GW (G0W0 from HSE06) predicts that Al2SeSBrCl in Pm (superlattice with a 2 + 2 repeat) has a calculated band gap of 4.59 eV.